Calculated properties

When LiNaKRbTe2 (space group Pmm2) is calculated with SCAN, the conduction-band effective mass is 0.25 mₑ. When N replacing O (next to 1 Ti and 2 W) in Ti2WHfO8 (space group P-4m2) (with 3.12% nitrogen) is calculated with PBEsol, the density of states within about 0.4 eV of the Fermi energy is 0.247 states/eV per atom. We ran HSE06 on a neutral Cu-on-Ir antisite in Cu4IrHf (space group F-43m) (cell size N_atoms = 24) and found that its density of states within about 0.4 eV of the Fermi energy is 0.426 states/eV per atom. We ran r²SCAN+D3(BJ) on Mo3TiS7Se (space group Pm) and found that its density of states within about 0.4 eV of the Fermi energy is 0.292 states/eV per atom.